Nb2AlC MAX phase [P6_3/mmc] / LAK / calculated band gap: 0.00 eV [experimental value: band gap = 0 eV (MAX phase, a metal, no gap)]
C18H16S2 [P2_1/c] / TASK / electron effective mass: 3.31 mₑ